Computed values

Mg4ZnS2Te2Se (space group Cm)
functional: BEEF-vdW
m_e*: 0.20 m₀

Rb5H4Cl (space group Immm, No. 71)
functional: r2SCAN+D4
m_e*: 0.60 m₀

CaGaInS4 (space group P4/nbm)
functional: LMBJ
m_e*: 0.46 m₀

ordered Ca2MgSb1.5As0.5 (space group Cm, No. 8)
functional: PBEsol
m_e*: 0.29 m₀

ScInN2 (space group Pmmn)
functional: BLYP
m_e*: 0.90 m₀

KSeO2Cl (space group P2_1/m, No. 11)
functional: PBEsol
remark: doubtful
m_e*: 0.49 m₀

ordered AgAl0.5In0.5O2 (space group C2/m, No. 12)
functional: mTASK
m_e*: 0.40 m₀

Y2Se3 (space group R-3c, No. 167)
functional: PBEsol
m_e*: 0.82 m₀

ordered AlAs0.625Sb0.375 (space group R3m, No. 160)
functional: PBEsol
remark: doubtful
m_e*: 0.11 m₀

HfPt2O6 (space group P-31m, No. 162)
functional: r²SCAN
remark: doubtful
m_e*: 0.79 m₀

Zn3TeO2 (space group Cmc21)
functional: r²SCAN
m_e*: 0.15 m₀

ordered Ba2AsCl0.5Br0.5 (space group P2/m, No. 10)
functional: HSE12s
remark: doubtful
m_e*: 0.46 m₀

LiAlS2 (space group R-3m, No. 166)
functional: AM05
m_e*: 0.51 m₀

Mg3SeO2 (space group Cmc2_1, No. 36)
functional: HSE06
m_e*: 0.25 m₀

MgPb2SSe2 (space group Cmc2_1, No. 36)
functional: HISS
m_e*: 0.22 m₀

Cs2HgFBr3 (space group Immm)
functional: LDA
m_e*: 0.47 m₀

Y3Sc2GaN6 (space group Cmmm, No. 65)
functional: r²SCAN
remark: doubtful
m_e*: 0.25 m₀

CdBi2Te2Se2 (space group C2, No. 5)
functional: r2SCAN-L
m_e*: 0.20 m₀

Pb2ScNbO6 (space group P4/mmm, No. 123)
functional: r2SCAN+rVV10
remark: doubtful
m_e*: 0.47 m₀

KLi2SeCl (space group I4mm, No. 107)
functional: SCAN+rVV10
m_e*: 0.44 m₀

ordered ZnGe0.5Si0.5N2 (space group I-4, No. 82)
functional: mBJ
m_e*: 0.30 m₀

PbCd2S3 (space group Imm2)
functional: PBEsol
m_e*: 0.63 m₀

AsOBr (space group P4/nmm)
functional: HSE06+D3(BJ)
m_e*: 0.25 m₀

KNa2Au3C6 (space group C2/m, No. 12)
functional: EV93
m_e*: 0.36 m₀

SrSiNb2O8 (space group C2/m, No. 12)
functional: LDA
m_e*: 1.62 m₀

YCuSe2 (space group R-3m, No. 166)
functional: PBEsol
m_e*: 0.61 m₀

RbKCdTe2 (space group I-4m2, No. 119)
functional: WC
m_e*: 0.11 m₀

Pb2Zn3S2Te3 (space group R3m, No. 160)
functional: r²SCAN
m_e*: 0.57 m₀

LiSrAs (space group P4/nmm, No. 129)
functional: r²SCAN
remark: doubtful
m_e*: 0.25 m₀

ordered MgS0.6Se0.2Te0.2 (space group R3m, No. 160)
functional: PBEsol
m_e*: 0.22 m₀

CdHg2MgSSe3 (space group Pm)
functional: r²SCAN
m_e*: 0.09 m₀

NaAlSnSe4 (space group I-4, No. 82)
functional: AM05
m_e*: 0.33 m₀